Within GGA-PBE, orthorhombic ordered Hf0.5Ti0.5Si(010) [Pmc2_1] (5.1 Å film) is found to have an electronic density of states near the Fermi level (within about 0.2 eV) of 1.099 states/eV per atom.

hexagonal In2Na [P6/mmm] was studied in GGA-PBE, where its electronic density of states near the Fermi level (within about 0.2 eV) equals 0.471 states/eV per atom and its average Fermi velocity equals 8.703 10⁵ m/s.

orthorhombic NiPtFe2(110) [Pmmm] (4.2 Å film) was studied in GGA-PBE, where its electronic density of states near the Fermi level (within about 0.2 eV) equals 1.060 states/eV per atom, its spin polarization near E_F equals -62.00 % and its max. atomic spin moment m_s equals 3.129 μB.

cubic PtVSi(110) [F-43m] (4.1 Å film) was studied in GGA-PBEsol (remark: doubtful), where its electronic density of states near the Fermi level (within about 0.2 eV) equals 0.486 states/eV per atom and its spin polarization near E_F equals 29.89 %.

The (110) surface of Fe2CoNiB2 [Fmm2] (3.6 Å film) was studied in r2SCAN meta-GGA, where its electronic density of states near the Fermi level (within about 0.2 eV) equals 0.548 states/eV per atom, its spin polarization near E_F equals -32.51 % and its max. atomic spin moment m_s equals 2.753 μB.

Within rVV10, a 2D sheet of monoclinic ordered SnSSe0.5Te0.5 [Cm] (2 layers) is found to have an electronic density of states near the Fermi level (within about 0.2 eV) of 0.246 states/eV per atom.

A (010)-oriented surface of monoclinic NiAl3 (nickel trialuminide) [C2/m] (4.2 Å film) was studied in WC, where its electronic density of states near the Fermi level (within about 0.2 eV) equals 0.489 states/eV per atom.

Within vdW-DF, cubic zirconium(III) nitride(001) (11.5 Å film) is found to have an electronic density of states near the Fermi level (within about 0.2 eV) of 0.337 states/eV per atom.

Within GGA-PBE, a (10-10)-oriented surface of hexagonal SiC (carborundum) [P6_3/mmc] (10.0 Å film) is found to have an electronic density of states near the Fermi level (within about 0.2 eV) of 0.445 states/eV per atom.

Within revPBE, a (110) film of TaNbC2 (about 11 Å thick ({100} on the underlying cubic axes), with W for the outermost Nb) (remark: doubtful) is found to have an electronic density of states near the Fermi level (within about 0.2 eV) of 0.356 states/eV per atom.

A (110)-cut slab of CuPtZr2 (about 9 Å thick, with Li for the outermost Cu) was studied in GGA-PBEsol, where its electronic density of states near the Fermi level (within about 0.2 eV) equals 1.245 states/eV per atom.

Within GGA-PBE, trigonal InBPAs [P3m1] is found to have an electronic density of states near the Fermi level (within about 0.2 eV) of 0.067 states/eV per atom.